Ba1 Cu1 S3 Sc1 (space group Cmcm, no. 63); PET-MAD-S 1.6 (machine-learned potential); volume 21.4 Å³ per atom
ordered Sn0.6Si0.3Ge0.1 (space group R3m, no. 160), uniaxially strained by -0.5% along [11-20]; MACE-MPA-0 (machine-learned potential) (remark: without LO-TO splitting); highest optical phonon frequency at Γ 301 cm⁻¹